First-principles data

- CaGeSe2O8 (space group R-3m, No. 166): HSE06 calculated energy gap 3.2 eV
- ordered Ga0.875Al0.125Te (space group P3m1, No. 156): vdW-DF2 (remark: doubtful: the gap is so narrow that the bands may be crossed or inverted) calculated energy gap 0.0 eV
- Cs2H2Te (space group C2/c, No. 15), (010)-plane biaxial strain: +2%: DD-r2SCANH calculated energy gap 4.6 eV
- Cs5CuO2Te (space group P4/mmm, No. 123): LDA+U calculated energy gap 0.9 eV
- USiS (space group P4/nmm, No. 129): HISS calculated energy gap 0.0 eV
- TaPt2Ni (space group I-4m2, No. 119): PBEsol calculated energy gap 0.0 eV
- La4Ag2MgGa (space group R-3m, No. 166): BEEF-vdW calculated energy gap 0.0 eV
- BaLiBi (space group P6_3/mmc, No. 194), shear strain of +1.8% between the [0001] and [1-100] directions: QSGW calculated energy gap 1.1 eV
- NbMoTe4 (space group Amm2, No. 38), uniaxially strained by +1.6% along [100], zero transverse strain: vdW-DF-C09 calculated energy gap 0.0 eV
- ZnSeO4 (space group I41/a), on the lattice of ZnMoO4: vdW-DF2 calculated energy gap 1.4 eV
- HfCo2P2 (space group P-3m1, No. 164): rMS-RPBEl calculated energy gap 0.0 eV
- MgPt4Zn3 (space group I4/mmm), -1.2% biaxial strain in the (100) plane: r²SCAN calculated energy gap 0.0 eV